Q: What does r²SCAN+rVV10 give for the etch step (*Si)2(*SiH)Si(NH2) + HBr(g) → (*Si)(*SiH)SiBr(NH2) + *SiH (HBr breaking the Si-Si back bond) on Si(100)-(2×1), with one NH2 and one H on each dimer, and every NH2 on the same side of the row (1.18 nm² cell) (remark: its k-points omit Γ, so the gap may be too wide)?
A: The HOMO level of the slab before the etch step (E_vac = 0) is -4.53 eV and the position of the slab's lowest empty level prior to reaction, with the vacuum level set to zero is -3.02 eV.

Task: estimate the r²SCAN+rVV10 result for the etch step (*O)2SiF2 + Cl2(g) → (*O)SiClF2 + *OCl (Cl2 breaking the Si-O back bond) on hydroxylated α-quartz SiO2(0001) (9.7 geminal silanols/nm²) (periodic slab with a lateral area of 1.44 nm²).
Answer: HOMO level of the slab before the etch step (E_vac = 0) -8.17 eV, position of the slab's lowest empty level prior to reaction, with the vacuum level set to zero -1.95 eV and change in outward dipole moment per cell from the initial surface to the transition state 0.01 e Å

Task: estimate the r²SCAN+rVV10 result for the etch step (*N)3Si(NH2) + HF(g) → (*N)3SiF + NH3(g) (HF replacing NH2) on amorphous Si3N4 functionalized with NH2 (4.3/nm²) and NH (4.3/nm²) (at the Si atom initially coordinated to four N atoms at 1.72, 1.75, 1.77 and 1.77 Å, breaking the 1.72 Å bond, 1.16 nm² supercell) (remark: its edge-sharing tetrahedra may be unusually reactive; one patch of a glass that a learned potential made; one site of one small amorphous model; the surface is metastable, as it has a lower form).
Answer: highest occupied eigenvalue of the reacted slab, referenced to the vacuum level, with no gas-phase products present -4.72 eV, slab LUMO energy vs. vacuum after reaction, with any gas-phase product removed -0.86 eV and change in outward dipole moment per cell after the reaction step and removal of any gaseous product, relative to the surface before the step -0.14 e Å